Simulation summary

TiN(111)/HfO2(001)/TiN(111) heterostructure with HfO2 in the monoclinic phase, Hf atom (bonded to 5 O at 1.99 to 2.39 Å and 1 Ti at 2.96 Å; 2.7 Å into the monoclinic HfO2(001) from the electrode's outer plane) in a stack
functional: LAK ΔSCF on r²SCAN geometries
remark: atoms' shifts narrowly missed their lab check; one small model of the interface; a final state screened by an electron from the metal, up to 1 eV under the poorly screened one; the oxide's binding energies are probably too high
difference of the Hf 4f binding energy from that of gaseous HfF4 (the solid's counted from the Fermi level, and the gas's from the vacuum level): -8.73 eV